r2SCAN+rVV10 predicts that the reaction In-O + H2O → In-OH + H-O of one molecule with one In-O bond in amorphous-phase InGaZnO4 (at one 2.1 Å bond picked for a low product, with the attacked In bonded to 5 O, and the leaving O to 2 In and 2 Zn at angles of 101°, 119° and 128° to the bond) (remark: this method missed its lab check on reaction energies; a learned potential made the glass; other bonds change too; the search is unsure in glasses with a metal; the molecule falls apart with no barrier; the attacked bond doesn't fully break) has a reaction energy (from the free gas and the empty glass, negative if favourable) of -0.80 eV.